First-principles data

r²SCAN shifted to the HSE06 gap gives Fr2AgF6 [I4/mmm] a refractive index at 589 nm (across c) of 1.69 and a refractive index at 589 nm (along c) of 1.61.
r²SCAN shifted to the HSE06 gap predicts that CrPdO4 [C2/c, No. 15] has a refractive index at 589 nm (along b) of 2.39, a refractive index at 589 nm (at 30° from a) of 3.24 and a refractive index at 589 nm (at 30° from c) of 3.32.
r²SCAN shifted to the HSE06 gap gives LaCuF6 [R-3m] a refractive index at 589 nm (across c) of 1.77 and a refractive index at 589 nm (along c) of 1.90.
r²SCAN shifted to the HSE06 gap predicts that WNbSr2N5 [Cmc2_1, No. 36] has a refractive index at 589 nm (along a) of 2.85, a refractive index at 589 nm (along b) of 2.72 and a refractive index at 589 nm (along c) of 2.46.
r²SCAN+rVV10 shifted to the HSE06 gap predicts that AlInSe2 [Cm, No. 8] has a refractive index at 589 nm (at 37° from c) of 3.25, a refractive index at 589 nm (at 48° from a) of 3.99 and a refractive index at 589 nm (along b) of 4.19.
r²SCAN+U shifted to the HSE06 gap gives TbNiSO7H3 [Pnma, No. 62] a refractive index at 589 nm (along a) of 1.72, a refractive index at 589 nm (along b) of 1.70 and a refractive index at 589 nm (along c) of 1.71.
r²SCAN+U+rVV10 shifted to the HSE06 gap gives Tl2Mn2Br7 [P-1] a refractive index at 589 nm (nearly perpendicular to the bc plane) of 1.89, a refractive index at 589 nm (at 31° from c) of 2.13 and a refractive index at 589 nm (at 23° from b) of 3.01.
r²SCAN+rVV10 shifted to the HSE06 gap gives Sr2AsI [R-3m, No. 166] a refractive index at 589 nm (across c) of 2.66 and a refractive index at 589 nm (along c) of 2.58.
r²SCAN+rVV10 shifted to the HSE06 gap predicts that AlBiSrS4 [P2_1/m, No. 11] has a refractive index at 589 nm (along b) of 2.77, a refractive index at 589 nm (at 35° from a) of 2.85 and a refractive index at 589 nm (at 18° from c) of 2.89.
r²SCAN+U shifted to the HSE06 gap predicts that MnRbCsF5 [Pmmm, No. 47] has a refractive index at 589 nm (along a) of 1.44, a refractive index at 589 nm (along b) of 1.48 and a refractive index at 589 nm (along c) of 1.48.
r²SCAN+rVV10 shifted to the HSE06 gap predicts that UP2S6 [P4_2/m, No. 84] has a refractive index at 589 nm (across c) of 2.28 and a refractive index at 589 nm (along c) of 2.48.
r²SCAN+rVV10 shifted to the HSE06 gap predicts that GaN5O14 [C2, No. 5] has a refractive index at 589 nm (at 53° from c) of 1.64, a refractive index at 589 nm (along b) of 1.69 and a refractive index at 589 nm (at 10° from a) of 1.73.
r²SCAN shifted to the HSE06 gap gives Sn2Pt2TaLa [Pmn2_1, No. 31] a refractive index at 589 nm (along a) of 5.42, a refractive index at 589 nm (along b) of 5.81 and a refractive index at 589 nm (along c) of 5.27.
r²SCAN shifted to the HSE06 gap gives LaSF [P4/nmm, No. 129] a refractive index at 589 nm (across c) of 2.43 and a refractive index at 589 nm (along c) of 2.26. Experimentally, it has a refractive index of 2.06 (tetragonal, PbFCl type, least principal value, immersion) and a refractive index of 2.06 (at 589 nm, middle principal value).
r²SCAN+rVV10 shifted to the HSE06 gap predicts that Tl2Ag2HfSe4 [C2/m] has a refractive index at 589 nm (along b) of 3.59, a refractive index at 589 nm (nearly perpendicular to the ab plane) of 3.66 and a refractive index at 589 nm (at 3° from a) of 4.38.
r²SCAN+rVV10 shifted to the HSE06 gap gives C14H13F2N3O2S [P-1, No. 2] a refractive index at 589 nm (at 23° from a) of 1.68, a refractive index at 589 nm (at 9° from c) of 1.83 and a refractive index at 589 nm (at 25° from b) of 2.13.
r²SCAN+rVV10 shifted to the HSE06 gap gives RbAg2TeBr8 [P-1] a refractive index at 589 nm (at 24° from b) of 1.85, a refractive index at 589 nm (nearly perpendicular to the bc plane) of 2.48 and a refractive index at 589 nm (at 37° from c) of 2.69.
r²SCAN shifted to the HSE06 gap predicts that NpAuLi2O6 [C2/m, No. 12] has a refractive index at 589 nm (nearly perpendicular to the bc plane) of 2.19, a refractive index at 589 nm (at 7° from c) of 2.59 and a refractive index at 589 nm (along b) of 2.63.
r²SCAN shifted to the HSE06 gap gives Ru2YbO6 [P-31m, No. 162] a refractive index at 589 nm (across c) of 2.78 and a refractive index at 589 nm (along c) of 2.70.
r²SCAN+U+rVV10 shifted to the HSE06 gap gives Ti3BrCl7 [P1, No. 1] a refractive index at 589 nm (at 19° from b) of 1.08, a refractive index at 589 nm (at 48° from c) of 1.84 and a refractive index at 589 nm (at 5° from a) of 1.98.
r²SCAN+U shifted to the HSE06 gap predicts that Sr2Mn3H2P4O16 [P2_1/c, No. 14] has a refractive index at 589 nm (at 4° from a) of 1.66, a refractive index at 589 nm (along b) of 1.67 and a refractive index at 589 nm (nearly perpendicular to the ab plane) of 1.68.
r²SCAN shifted to the HSE06 gap predicts that ErLiO2 [P2_1/c, No. 14] has a refractive index at 589 nm (along b) of 1.83, a refractive index at 589 nm (at 50° from a) of 1.84 and a refractive index at 589 nm (at 21° from c) of 1.86.
r²SCAN shifted to the HSE06 gap gives Cu7P12S9Cl7 [P6_3mc, No. 186] a refractive index at 589 nm (across c) of 2.68 and a refractive index at 589 nm (along c) of 2.42.
r²SCAN+rVV10 shifted to the HSE06 gap gives VPtS4 [P1, No. 1] a refractive index at 589 nm (at 17° from c) of 3.24, a refractive index at 589 nm (nearly perpendicular to the bc plane) of 3.86 and a refractive index at 589 nm (at 8° from b) of 4.65.
r²SCAN+U shifted to the HSE06 gap gives CrF2 [P21/c] a refractive index at 589 nm (nearly perpendicular to the ab plane) of 1.58, a refractive index at 589 nm (along b) of 1.58 and a refractive index at 589 nm (at 10° from a) of 1.59. In the lab, it shows a refractive index of 1.511 (at 589 nm, middle principal value).
r²SCAN shifted to the HSE06 gap gives RuPdO4 [P2_1/c, No. 14] a refractive index at 589 nm (at 4° from c) of 3.24, a refractive index at 589 nm (nearly perpendicular to the bc plane) of 3.47 and a refractive index at 589 nm (along b) of 3.51.
r²SCAN+rVV10 shifted to the HSE06 gap gives TcHgO4Cl [C2/m, No. 12] a refractive index at 589 nm (along b) of 2.07, a refractive index at 589 nm (at 20° from a) of 2.09 and a refractive index at 589 nm (at 50° from c) of 2.23.
r²SCAN+rVV10 shifted to the HSE06 gap predicts that C7H3Br2NO [P-1, No. 2] has a refractive index at 589 nm (at 36° from a) of 1.57, a refractive index at 589 nm (at 41° from b) of 2.07 and a refractive index at 589 nm (at 40° from c) of 2.16.
r²SCAN+rVV10 shifted to the HSE06 gap predicts that GaNaSeS [Cc, No. 9] has a refractive index at 589 nm (at 17° from c) of 2.24, a refractive index at 589 nm (at 26° from a) of 2.35 and a refractive index at 589 nm (along b) of 2.38.
r²SCAN+U shifted to the HSE06 gap predicts that Na-ordered P2-Co2NaO4 has a refractive index at 589 nm (along a) of 2.75, a refractive index at 589 nm (along b) of 2.20 and a refractive index at 589 nm (along c) of 2.89.
r²SCAN+U shifted to the HSE06 gap gives SnMnBaF6 [P3, No. 143] a refractive index at 589 nm (across c) of 1.71 and a refractive index at 589 nm (along c) of 1.65.
r²SCAN+rVV10 shifted to the HSE06 gap gives BaNaBSe3 [C2/m, No. 12] a refractive index at 589 nm (at 35° from c) of 2.09, a refractive index at 589 nm (along b) of 2.46 and a refractive index at 589 nm (at 20° from a) of 2.46.